HSE06 on r2SCAN geometries run on hexagonal GaN (P6₃mc), substitutional Al on the Ga site at the (101̄0) IDB*, defect charge of 0 (remark: not checked against measurements) finished: ΔE_seg (site adjacent to the fault plane, nearest position, negative = segregation favored) = -0.038 eV, E_seg at the most stable site near the fault, negative for binding = -0.054 eV
RPBE on r2SCAN geometries run on cubic Ir (Fm3̄m), arsenic on the iridium sublattice at the γ_us configuration for (111) slip by 1/6[112̄] (remark: not checked against measurements) finished: ΔE_seg (site adjacent to the fault plane, nearest position, negative = segregation favored) = -0.403 eV
PBEsol on rescaled r2SCAN geometries (VASP) run on hexagonal SiC (P6₃mc), nitrogen substituting for carbon at a (0001) quadruple Shockley-type stacking fault, (4,4) in Zhdanov notation,, 4H polytype, Zhdanov stacking sequence running towards the silicon face, in the +1 charge state (remark: not checked against measurements; uncertain by about 0.01 eV from the potential step across the fault) finished: segregation energy (on the site nearest the fault plane, negative if bound, from the bulk's hexagonal site, from the side of the polar fault on which the guest's energy is lower) = 0.124 eV, segregation energy (on the lowest site near the fault, negative if bound, from the bulk's hexagonal site, from the side of the polar fault on which the guest's energy is lower) = 0.088 eV
BEEF-vdW on rescaled rev-vdW-DF2 geometries run on single hafnium atom substituted into the titanium lattice 2.2 Å beneath the (0001) face (remark: the same calculation in rev-vdW-DF2 missed its lab check on pure metals; magnetic, but relaxed without spin; reference state: magnetic, but relaxed without spin) finished: impurity segregation energy, E(this site) − E(same site type 4.5 Å deep) = 0.07 eV
HSE06 on r2SCAN geometries (VASP) run on cubic Ge (Fd3̄m), Pt occupying an interstitial site at a (111) extrinsic fault, defect charge of 0 (remark: not checked against measurements) finished: minimum segregation energy over sites in or beside the fault (negative for attraction) = -0.154 eV
RPBE on r2SCAN geometries run on Ru (Fm-3m), Hf on Ru's site at the coherent twin boundary on (111) (remark: not checked against measurements) finished: ΔE_seg (site adjacent to the fault plane, nearest position, negative = segregation favored) = 0.246 eV, E_seg at the most stable site near the fault, negative for binding = -0.083 eV
PBEsol on rescaled r2SCAN geometries (VASP) run on cubic Al₃Sc (Pm3̄m), tantalum on an aluminum site at an antiphase domain boundary lying on (111), rigid-body shift (1/2)[11̄0] (remark: not checked against measurements) finished: ΔE_seg (site adjacent to the fault plane, nearest position, negative = segregation favored) = -0.174 eV, E_seg at the most stable site near the fault, negative for binding = -1.291 eV
HSE06 on r2SCAN geometries (VASP) run on InAs (F-43m), Zn on In's site at the intrinsic stacking fault on (111), charge -1 (remark: not checked against measurements; uncertain by about 0.005 eV from the potential step across the fault) finished: dopant segregation energy at the site closest to the fault plane, taken from the side of the polar fault with the lower dopant energy, negative values meaning segregation is favored = 0.038 eV, dopant segregation energy at the most favorable site near the fault, taken from the side of the polar fault with the lower dopant energy, negative values meaning segregation is favored = 0.017 eV
PBEsol on r2SCAN geometries run on hexagonal Zr (P6₃/mmc), (0001) intrinsic stacking fault of type I2 with an H interstitial (remark: not checked against measurements) finished: defect–fault interaction energy at the energetically preferred fault site, negative if attractive = -0.141 eV
r2SCAN+rVV10 on rescaled rev-vdW-DF2 geometries run on Hf_Si defect 1.4 Å beneath the Si-terminated MnP-type RhSi(011) surface, indexed with b < a < c (remark: the same calculation in rev-vdW-DF2 missed its lab check on pure metals; a whole plane shifted sideways, so it may depend on the slab's size; reference state: a whole plane shifted sideways, so it may depend on the slab's size) finished: impurity segregation energy, E(this site) − E(same site type 4.2 Å deep) = -0.11 eV
r2SCAN+rVV10 on rescaled rev-vdW-DF2 geometries run on Zr in place of one Ni atom 0.3 Å below the Ni/Si-terminated NiSi(111) surface, axes b < a < c, Zr relaxes off the site (remark: the same calculation in rev-vdW-DF2 missed its lab check on pure metals; a host atom moved far off its site; reference state: metastable, as a structure with a displaced host atom lies lower) finished: impurity segregation energy, E(this site) − E(same site type 4.0 Å deep) = -2.52 eV
BEEF-vdW on rescaled rev-vdW-DF2 geometries run on As in place of one Si atom 0.6 Å below the Ni-terminated δ-Ni2Si(100) surface, axes b < a < c, As relaxes off the site (remark: the same calculation in rev-vdW-DF2 missed its lab check on pure metals) finished: impurity segregation energy, E(this site) − E(same site type 3.5 Å deep) = -1.31 eV
BEEF-vdW on rescaled rev-vdW-DF2 geometries run on C_Ti defect 1.8 Å beneath the Si-terminated (111) surface of C54-TiSi₂, a < b < c setting, C relaxes off-site (remark: the same calculation in rev-vdW-DF2 missed its lab check on pure metals; the clean surface is partly reconstructed; reference state: metastable, as a structure with a displaced host atom lies lower) finished: impurity segregation energy, E(this site) − E(same site type 4.7 Å deep) = -1.19 eV
DFT (r2SCAN) run on NiAl (Pm-3m), Si on Al's site at the antiphase boundary on (112), with a shift of 1/2[11-1] (remark: not checked against measurements) finished: ΔE_seg (site adjacent to the fault plane, nearest position, negative = segregation favored) = -0.054 eV, E_seg at the most stable site near the fault, negative for binding = -0.138 eV
HSE06 on r2SCAN geometries run on cubic ZnSe (F4̄3m), scandium replacing zinc at the intrinsic stacking fault on the (111) plane, defect charge of +1 (remark: not checked against measurements) finished: dopant segregation energy at the site closest to the fault plane, taken from the side of the polar fault with the lower dopant energy, negative values meaning segregation is favored = -0.052 eV
BEEF-vdW on rescaled rev-vdW-DF2 geometries run on substitutional N at the Co site 3.0 Å below the Co/Si-terminated CoSi(100) surface, structural relaxation displaces nitrogen from the site (remark: the same calculation in rev-vdW-DF2 missed its lab check on pure metals) finished: impurity segregation energy, E(this site) − E(same site type 4.3 Å deep) = -0.41 eV
PBEsol on rescaled r2SCAN geometries (VASP) run on cubic Si (Fd3̄m), O occupying an interstitial site at a (111) extrinsic fault, defect charge of 0 (remark: not checked against measurements) finished: minimum segregation energy over sites in or beside the fault (negative for attraction) = -0.002 eV
DFT (r2SCAN) run on hexagonal TaSi₂ (P6₂22), P substituting for Si at the (0001) stacking fault, rigid-body shift (1/6)[21̄1̄0] (remark: not checked against measurements) finished: ΔE_seg (site adjacent to the fault plane, nearest position, negative = segregation favored) = -0.125 eV, E_seg at the most stable site near the fault, negative for binding = -0.162 eV, change in fault energy per 1% of sites, estimated for a dilute random solid solution = -7.0 mJ/m²
PBEsol on r2SCAN geometries run on cubic Ta (Im3̄m), Ge replacing Ta at the coherent twin interface with (112) twin plane, after a lateral shift from the ideal structure (remark: not checked against measurements) finished: ΔE_seg (site adjacent to the fault plane, nearest position, negative = segregation favored) = -0.166 eV
DFT (r2SCAN) run on cubic Cu (Fm3̄m), As replacing Cu at the coherent twin interface with (111) twin plane (remark: not checked against measurements) finished: ΔE_seg (site adjacent to the fault plane, nearest position, negative = segregation favored) = -0.077 eV
DFT (r2SCAN) run on hexagonal InN (P6₃mc), substitutional Si on the In site at the (101̄0) IDB*, defect charge of +1 (remark: not checked against measurements) finished: ΔE_seg (site adjacent to the fault plane, nearest position, negative = segregation favored) = -0.060 eV, E_seg at the most stable site near the fault, negative for binding = -0.219 eV
RPBE on r2SCAN geometries run on cubic Rh (Fm3̄m), phosphorus replacing rhodium at the intrinsic stacking fault on the (111) plane (remark: not checked against measurements; a lower structure may be missing) finished: ΔE_seg (site adjacent to the fault plane, nearest position, negative = segregation favored) = -0.136 eV
PBEsol on r2SCAN geometries run on RuAl (Pm-3m), Ta on Al's site at the antiphase boundary on (112), with a shift of 1/2[11-1], after sliding sideways from the ideal structure (remark: not checked against measurements; may be too low, as whole planes slid) finished: ΔE_seg (site adjacent to the fault plane, nearest position, negative = segregation favored) = 0.457 eV, E_seg at the most stable site near the fault, negative for binding = 0.237 eV
DFT (r2SCAN) run on cubic Pt (Fm3̄m), rhodium on the platinum sublattice at the γ_us configuration for (111) slip by 1/6[112̄] (remark: not checked against measurements; a lower, probably false magnetic state was set aside) finished: ΔE_seg (site adjacent to the fault plane, nearest position, negative = segregation favored) = 0.034 eV, E_seg at the most stable site near the fault, negative for binding = -0.018 eV, change in fault energy per 1% of sites, estimated for a dilute random solid solution = -0.6 mJ/m²